Simulation summary

| compound | symmetry | theory | result | experiment |
|---|---|---|---|---|
| PdGdKO₃ | C2/m, no. 12 | r²SCAN and HSE06 | ε∞ 4.42; lattice contribution to the permittivity ε_latt 8.67; real part of the refractive index 2.10; birefringence Δn 0.347; below-gap reflectance 0.126; electronic dipole polarizability 11.5 Å³ per formula unit | - |
| MgAlO(PO4) | P21/c | HSE06 | ε∞ 2.40; real part of the refractive index 1.55; birefringence Δn 0.015; below-gap reflectance 0.046; electronic dipole polarizability 7.34 Å³ per formula unit | - |
| In₂Li₂GeS₆ | Cc, no. 9 | HSE06 | ε∞ 4.65; real part of the refractive index 2.16; birefringence Δn 0.138; below-gap reflectance 0.134; electronic dipole polarizability 33.1 Å³ per formula unit | - |
| cubic YOF | F-43m | HSE06 | ε∞ 3.18; real part of the refractive index 1.78; birefringence Δn 0.000; below-gap reflectance 0.079; electronic dipole polarizability 3.92 Å³ per formula unit | YOF (orthorhombic): refractive index = 1.76 (at 589 nm) |
| La3MnInS7 | P63 | HSE06 | ε∞ 6.23; real part of the refractive index 2.50; birefringence Δn 0.032; below-gap reflectance 0.183; electronic dipole polarizability 43.6 Å³ per formula unit | - |
| InMg₂AgS₄ | I-42m, no. 121 | r2SCAN | ε∞ 4.82; lattice contribution to the permittivity ε_latt 2.63; real part of the refractive index 2.20; birefringence Δn 0.030; below-gap reflectance 0.140; electronic dipole polarizability 25.3 Å³ per formula unit | - |
| beta-zinc tetraborate | - | HSE06 | ε∞ 3.06; real part of the refractive index 1.75; birefringence Δn 0.027; below-gap reflectance 0.074; electronic dipole polarizability 8.80 Å³ per formula unit | - |
| SrLiB₃S₆ | Cc, no. 9 | HSE06 | ε∞ 3.95; real part of the refractive index 1.99; birefringence Δn 0.353; below-gap reflectance 0.109; electronic dipole polarizability 27.5 Å³ per formula unit | - |
| SnV2O7 | Pa-3 | HSE06 | ε∞ 3.30; real part of the refractive index 1.82; birefringence Δn 0.000; below-gap reflectance 0.084; electronic dipole polarizability 17.5 Å³ per formula unit | - |
| Cs2EuNb6Br18 | R-3 | HSE06 | ε∞ 4.79; real part of the refractive index 2.19; birefringence Δn 0.018; below-gap reflectance 0.139; electronic dipole polarizability 103 Å³ per formula unit | - |
| AuSbS₂ | C2/c, no. 15 | HSE06 | ε∞ 7.28; real part of the refractive index 2.70; birefringence Δn 0.236; below-gap reflectance 0.211; electronic dipole polarizability 16.2 Å³ per formula unit | - |
| double perovskite strontium nickel tungstate | I4/m, no. 87 | r²SCAN+U and HSE06 | ε∞ 4.35; lattice contribution to the permittivity ε_latt 14.8; real part of the refractive index 2.09; birefringence Δn 0.004; below-gap reflectance 0.124; electronic dipole polarizability 15.5 Å³ per formula unit | - |